First-principles data

4H-CSi, N-O pair (N_C–O_i), 4H polytype, charge 0, spin 1/2, on the quasi-cubic site of C, about Cs symmetry, nucleus: C with 4 Si at 1.85 to 1.88 Å, 1.85 Å from the atom with the most spin, mean of 2 alike / HSE06 hybrid DFT (remark: this charge is never the stable one) / carbon-13 contact hyperfine coupling 30.0 MHz / dipolar ¹³C hyperfine coupling constant T (A∥ = a_iso + 2T) 2.60 MHz / net spin within the atom's Voronoi cell 0.040 electrons / spin-up minus spin-down s occupation in the atom's PAW sphere 0.004 electrons / PAW-sphere p spin population of the atom 0.009 electrons